DFT results

MnSn2 (I4/mcm, No. 140) / TASK / net magnetization 1.03 μB/atom
Cs2RbTiF6 (I4/m, No. 87), O substitutional on F (6-fold site), 1 in 18 / SevenNet-0 (machine-learned potential) / substitutional energy -0.30 eV
Ge6SiC (R3m, No. 160), neutral missing Si atom, 32-atom cell / LDA / DOS within ~0.4 eV of EF 0.150 states/eV per atom
Ba2Lu2O5 (P4/mmm, No. 123), Sc substitutional on Lu, 1 in 8 / HSE06 / unit-cell edge length a 4.283 Å / lattice parameter c 8.468 Å / average distance from the impurity site to the 5 nearest atoms 2.066 Å / volumetric strain based on volume per atom 0.008 %
Rb2OsF6 (P-3m1, No. 164), neutral Cu interstitial defect, 27-atom cell / r2SCAN / total spin magnetic moment of the cell 5 Bohr magnetons / maximum site-projected spin moment 1.170 Bohr magnetons
La5P4As (Immm, No. 71), (100) face, 8.5 Å film / r2SCAN+SOC / CBM depth below vacuum 3.01 eV
SrNiGe3 (I4mm), Co substituting for Ni, 1 in 5 / vdW-DF-cx (remark: doubtful: it includes the strain energy of another functional's geometry) / substitutional energy 0.23 eV
TaNbSn (I4mm, No. 107), (110) face, 12.4 Å film / TASK / calculated band gap Eg 0.00 eV
Zr5Ru6Al (C2/m, No. 12), Hf substitutional on Zr (site 3 of 3), 1 in 10 / r2SCAN / DOS within ~0.4 eV of EF 0.257 states/eV per atom
HfCoGe (P4/nmm, No. 129), Si substitutional on Ge, 1 in 8 / PBEsol / substitutional energy -0.54 eV
Ru5Si3 (P63/mcm), neutral H interstitial, 32-atom cell / r2SCAN / DOS within ~0.4 eV of EF 0.653 states/eV per atom
TiPtCu4 (F-43m, No. 216) / r2SCAN+SOC / DOS within ~0.4 eV of EF 0.470 states/eV per atom
LiNb4O6 (Pmmm, No. 47), neutral Li-on-Nb antisite (site 3 of 3), 33-atom cell, from the pure elements / r2SCAN / E_form 1.26 eV
Fe5Pt4Pd (C2/m, No. 12) / LDA / DOS within ~0.4 eV of EF 0.809 states/eV per atom / spin polarization around the Fermi energy -35.60 % / maximum site-projected spin moment 2.824 Bohr magnetons
K2LaReN4 (I-4, No. 82), (100) face, 15.2 Å film / r2SCAN / CBM depth below vacuum 1.38 eV
benitoite-type BaSi4O9, Ir substitutional on Si (4-fold site), 1 in 8 / MS1 / total spin magnetic moment of the cell 0.999 Bohr magnetons / maximum site-projected spin moment 0.561 Bohr magnetons
Hf2Ta3Sb4 (Cm, No. 8) / LDA (remark: doubtful: it includes the strain energy of another functional's geometry) / enthalpy of mixing ΔH_mix from the I4/m end members Hf5Sb4 and Ta5Sb4 36.37 meV atom⁻¹
IrIn3 (Cmcm, No. 63), neutral missing Ir atom, 24-atom cell / TM / DOS within ~0.4 eV of EF 0.364 states/eV per atom
YbFe2Ge2 (I4/mmm), Zn substituting for Ge, 1 in 10 / rVV10 (remark: doubtful: it includes the strain energy of another functional's geometry) / substitutional energy 0.50 eV
CoSeBr (Pmmn, No. 59), freestanding sheet, 2 layers / TASK / DOS within ~0.2 eV of EF 0.226 states/eV per atom / maximum site-projected spin moment 0.182 Bohr magnetons
BaMg2AgSi (I4mm, No. 107) / HSE06 (remark: doubtful: it includes the strain energy of another functional's geometry) / E_form -0.30 eV/atom
Mn2NiAl3 (P4/mmm, No. 123), (110) face, 3.9 Å film / HSE06 / net magnetization 1.37 μB/atom
Pt2NiAg (P4/mmm, No. 123), (110) face, 5.8 Å film / r2SCAN / net magnetization 0.41 μB/atom
tetragonal WO3 (P4/ncc, No. 130), Rh substitutional on W, 12.5% Rh / r2SCAN / unit-cell edge length a 5.204 Å / lattice parameter c 7.916 Å / average distance from the impurity site to the 5 nearest atoms 1.880 Å / volumetric strain based on volume per atom -1.030 %
Mn7As2P2 (Amm2, No. 38) / PBEsol / DOS within ~0.4 eV of EF 0.888 states/eV per atom / spin polarization around the Fermi energy 0.75 % / maximum site-projected spin moment 3.452 Bohr magnetons / enthalpy of mixing ΔH_mix from the P-6m2 end members Mn7P4 and Mn7As4 39.93 meV atom⁻¹
Zr3VTe8 (R-3m), Sb substituting for Te (next to 1 V and 2 Zr), 1 in 16 / rVV10 / unit-cell edge length a 7.845 Å / lattice parameter c 20.88 Å / average distance from the impurity site to the 3 nearest atoms 2.891 Å / volumetric strain based on volume per atom -0.608 %
CrCdO6I (P312, No. 149) / PBEsol (remark: not the ground state) / E_form -1.08 eV/atom
Bi3Se4 (R-3m), Zr substituting for Bi (site 2 of 2), 1 in 12 / rVV10 / substitutional energy -1.35 eV
TiNiGe (P-62m), Zn substituting for Ni, 11.1% Zn / r2SCAN (remark: doubtful: the average over energy may be far from the value at the Fermi level itself, and can even change the other way) / DOS within ~0.4 eV of EF 0.622 states/eV per atom
Li3Lu3Se5S (Cm, No. 8) / HSE06 / E_form -1.89 eV/atom
LaTeO4F (C2/m, No. 12), (110) face, 11.8 Å film / HSE06 / E_surf 0.45 J/m²
AuSb (Pnma, No. 62), (100) face, 12.3 Å film / MS-PBEl (remark: doubtful: it includes the strain energy of another functional's geometry) / E_surf 0.64 J/m²